| formula | space group | case | functional | remark | result |
|---|---|---|---|---|---|
| Pt4SiPb3 | Pm | - | r2SCAN meta-GGA | - | N(E) within ~0.2 eV of EF 0.365 states/eV per atom |
| ScSb | Fm-3m | lattice parameters set to ScAs values | DFT-LDA | - | N(E) within ~0.2 eV of EF 0.176 states/eV per atom; mean Fermi velocity ⟨vF⟩ 7.967 10⁵ m/s |
| Ba2FeTaO6 | P4/mmm | - | DFT (PBE) | not the ground state | N(E) within ~0.2 eV of EF 0.238 states/eV per atom; spin polarisation near the Fermi level -55.86 %; highest spin magnetic moment among all atomic sites 3.558 μB |
| AgIr3Ni2 | P3m1 | lattice parameters set to RuIr3Ni2 values | DFT (PBEsol) | doubtful: the run may have ended in a false, metastable or unconverged electronic or spin state | N(E) within ~0.2 eV of EF 1.332 states/eV per atom; highest spin magnetic moment among all atomic sites 0.020 μB; spin polarisation near the Fermi level 2.24 % |
| SrHgF3 | R3c | - | r2SCAN meta-GGA | - | N(E) within ~0.2 eV of EF 0.394 states/eV per atom |
| NiTi | P21/m | - | SCAN | - | N(E) within ~0.2 eV of EF 0.458 states/eV per atom; mean Fermi velocity ⟨vF⟩ 2.694 10⁵ m/s |
| MnFePt6 | P4/mmm | -0.8% biaxial strain in the (100) plane | DFT (PBE) | - | N(E) within ~0.2 eV of EF 0.803 states/eV per atom; spin polarisation near the Fermi level 2.13 %; highest spin magnetic moment among all atomic sites 3.780 μB |
| PbGeSe2 | P-6m2 | - | rVV10 | - | N(E) within ~0.2 eV of EF 0.181 states/eV per atom |
| PdSi | P4/nmm | - | DFT (PBE) | - | N(E) within ~0.2 eV of EF 0.257 states/eV per atom; mean Fermi velocity ⟨vF⟩ 6.995 10⁵ m/s |
| Cr2Nb4C3 | P-3m1 | - | DFT (PBEsol) | doubtful | N(E) within ~0.2 eV of EF 0.651 states/eV per atom |
| RuCoAl2 | P4/mmm | under an applied pressure of 9 GPa | PW91 | - | N(E) within ~0.2 eV of EF 0.497 states/eV per atom; mean Fermi velocity ⟨vF⟩ 4.292 10⁵ m/s |
| VPd3Ni2SiGe2 | Pm | +2.4% equibiaxial strain in (001) | revPBE | - | N(E) within ~0.2 eV of EF 0.617 states/eV per atom; spin polarisation near the Fermi level -11.15 %; highest spin magnetic moment among all atomic sites 1.354 μB |
| IrCoCu2Al4 | Cmm2 | uniaxially strained by +1.5% along [010] | r2SCAN meta-GGA | - | N(E) within ~0.2 eV of EF 0.082 states/eV per atom |
| VSn2S6 | - | freestanding sheet, biaxially strained in plane by +1% | WC | doubtful | N(E) within ~0.2 eV of EF 0.420 states/eV per atom |
| Re3S4Se2 | - | freestanding sheet | revPBE | - | N(E) within ~0.2 eV of EF 0.395 states/eV per atom |
| B2 ZrCo | - | - | DFT (PBE) | doubtful | N(E) within ~0.2 eV of EF 0.814 states/eV per atom |